First-principles data

B₂NP (No. 51)
functional: DFT-LDA
remark: doubtful: it includes the strain energy of another functional's geometry
formation energy: -0.4 eV/atom

Sn₃Ge₅Si₆ (No. 8)
functional: r2SCAN meta-GGA
formation energy: 0.1 eV/atom

Hf2FeSi (Cmcm)
functional: HSE06 hybrid DFT
remark: doubtful: it relaxed to a cell whose proportions differ from the given one's by over 8%
formation energy: -0.5 eV/atom

InSbTe₂ (No. 74)
functional: PET-OMAD-S (machine-learned potential)
formation energy: -0.2 eV/atom

UAu₂Si₂ (No. 139)
functional: MACE-MPA-0 (machine-learned potential)
formation energy: -0.2 eV/atom

Ru₄NiCu₅ (No. 156)
functional: r2SCAN meta-GGA
formation energy: 0.2 eV/atom

SiSeS (No. 57), Pbcm order with 67% unlike pairs
functional: MACE-MPA-0 (machine-learned potential)
remark: doubtful: it includes the strain energy of another functional's geometry
formation energy: -0.6 eV/atom

La₄Zn₂Al (No. 166)
functional: SG4
formation energy: -0.2 eV/atom

Al₃B₃N₄Sb₂ (No. 156)
functional: LAK
remark: doubtful: it includes the strain energy of another functional's geometry
formation energy: -0.2 eV/atom

Sc₂InAl₂N₅ (No. 2)
functional: SevenNet-l3i5+D3(BJ) (machine-learned potential)
formation energy: -1.3 eV/atom

CsInTlBi (No. 160)
functional: MS2
remark: doubtful: it includes the strain energy of another functional's geometry
formation energy: -0.1 eV/atom

Hf4Se3S (C2)
functional: DFT (PBEsol)
formation energy: -1.3 eV/atom

IrCo₅ (No. 189)
functional: MACE-MPA-0 (machine-learned potential)
formation energy: 0.0 eV/atom

TiPtAu (No. 107)
functional: DFT (PBEsol)
formation energy: -0.7 eV/atom

Lu3O (P63/mcm)
functional: HSE06 hybrid DFT
formation energy: -1.4 eV/atom

TaWZrS6 (Cm)
functional: DFT-LDA
remark: doubtful: it includes the strain energy of another functional's geometry
formation energy: -1.3 eV/atom

Fe₂PtPdNi₄ (No. 25)
functional: DFT (PBEsol)
formation energy: -0.1 eV/atom

Ba₄GeTeIBr (No. 74), Imma order with 100% unlike pairs
functional: SevenNet-l3i5 (machine-learned potential)
formation energy: -1.5 eV/atom

Hf2VC2N (Imm2)
functional: DFT (PBEsol)
formation energy: -1.0 eV/atom

TiNiCl₆ (No. 162)
functional: rev-vdW-DF2
formation energy: -1.3 eV/atom

Hf₂CrNi (No. 123)
functional: OFR2
formation energy: -0.2 eV/atom

La₂Hf₂O₅Se₂ (No. 139)
functional: OFR2
formation energy: -3.3 eV/atom

Mg2GeO4 (C2/m)
functional: TPSS
formation energy: -2.3 eV/atom

SrSi6 (P4/mmm)
functional: r2SCAN meta-GGA
formation energy: 0.3 eV/atom

Ti₂ScN (No. 160)
functional: HSE06 hybrid DFT
remark: doubtful: it includes the strain energy of another functional's geometry
formation energy: -1.0 eV/atom

VSn₄S₆Se₄ (No. 156)
functional: r2SCAN+rVV10
remark: doubtful: it includes the strain energy of another functional's geometry
formation energy: -0.6 eV/atom

Nb₂Al (No. 139)
functional: HSE06 hybrid DFT
formation energy: -0.2 eV/atom

ZrCoZn₅ (No. 123)
functional: r2SCAN meta-GGA
formation energy: -0.1 eV/atom

HfNi₆Ge₆ (No. 191)
functional: PET-OMat-S (machine-learned potential)
formation energy: -0.3 eV/atom

TiTaRu₂Ga₄ (No. 99)
functional: r2SCAN-L
formation energy: -0.2 eV/atom

Sn₂PbCdSe₄ (No. 65)
functional: rSCAN
remark: doubtful: it includes the strain energy of another functional's geometry
formation energy: -0.5 eV/atom

Ba₄NiAu (No. 12)
functional: MACE-MPA-0 (machine-learned potential)
formation energy: -0.2 eV/atom